{"formula": "ferric titanate (Fe2TiO5)", "sg": "Cc", "xc": "r2SCAN+U", "maximum altermagnetic spin splitting [eV]": 0.25, "average AM spin splitting [eV]": 0.070, "E(lowest non-altermagnetic order) − E(lowest altermagnetic order) [meV per magnetic atom]": 8.0}
{"formula": "Mo2O5", "sg": "C2/c", "xc": "r2SCAN+U", "maximum altermagnetic spin splitting [eV]": 0.85, "average AM spin splitting [eV]": 0.279}
{"formula": "PbFe2TeO6", "sg": "Cmc2_1", "xc": "r2SCAN+U", "maximum altermagnetic spin splitting [eV]": 0.20, "average AM spin splitting [eV]": 0.044, "E(lowest non-altermagnetic order) − E(lowest altermagnetic order) [meV per magnetic atom]": 1.7}
{"formula": "RuSbO4", "sg": "I4_1md", "xc": "r²SCAN", "maximum altermagnetic spin splitting [eV]": 0.46, "average AM spin splitting [eV]": 0.091, "E(lowest non-altermagnetic order) − E(lowest altermagnetic order) [meV per magnetic atom]": 1.8}
{"formula": "Cu2As2O7", "sg": "Fdd2", "xc": "r2SCAN+U", "maximum altermagnetic spin splitting [eV]": 0.12, "average AM spin splitting [eV]": 0.015, "E(lowest non-altermagnetic order) − E(lowest altermagnetic order) [meV per magnetic atom]": 0.0}
{"formula": "Ni5PtO8", "sg": "Immm", "xc": "r2SCAN+U", "maximum altermagnetic spin splitting [eV]": 0.39, "average AM spin splitting [eV]": 0.059, "E(lowest non-altermagnetic order) − E(lowest altermagnetic order) [meV per magnetic atom]": 23.5}
{"formula": "Mg3Ti3O8", "sg": "C2/c", "xc": "r2SCAN+U", "maximum altermagnetic spin splitting [eV]": 0.11, "average AM spin splitting [eV]": 0.029, "E(lowest non-altermagnetic order) − E(lowest altermagnetic order) [meV per magnetic atom]": -0.2}
{"formula": "HgMnF4", "sg": "I4_1md", "xc": "r2SCAN+U", "maximum altermagnetic spin splitting [eV]": 0.25, "average AM spin splitting [eV]": 0.054, "E(lowest non-altermagnetic order) − E(lowest altermagnetic order) [meV per magnetic atom]": 2.0}